Calculated properties

[HSE06 hybrid DFT] ScRh3C (space group Pm-3m): calculated gap between the highest occupied and lowest unoccupied levels = 0.075 eV
[SG4] Cu₂PdSc₈ (space group No. 12): density of electronic states g(E) within roughly 0.4 eV on either side of the Fermi level = 1.002 states/eV per atom
[DFT (PBEsol)] Zn₂AgCuRb₂S₄ (space group No. 12) (remark: doubtful): m_h* (harmonic average over directions) = 0.763 mₑ
[r2SCAN meta-GGA] Ir₅Mo (space group No. 12), (010) facet, 3.8 Å thick film: density of electronic states g(E) within roughly 0.2 eV on either side of the Fermi level = 1.306 states/eV per atom
[DFT-LDA] Ti₇C₃N₄ (space group No. 166), substitutional B impurity at the N site (B_N) (site 2 of 2), 25% B doping: density of electronic states g(E) within roughly 0.4 eV on either side of the Fermi level = 0.347 states/eV per atom
[GAM] IrZrP (space group No. 62) (remark: doubtful: it includes the strain energy of another functional's geometry): ΔH_f = -1.06 eV atom⁻¹
[r2SCAN meta-GGA] Sn₂Te₅ (space group No. 12), (010) facet, 4.3 Å thick film: E_vac − E_VBM = 5.10 eV
[r2SCAN meta-GGA] CuBaAs (space group No. 109), substitutional P impurity at the As site (P_As), 1 in every 10 substituted: unit-cell parameter a = 4.456 angstrom, lattice constant c = 14.94 angstrom, mean distance between the dopant and its 3 nearest neighbours = 2.412 angstrom, relative change in volume per atom = -0.657 %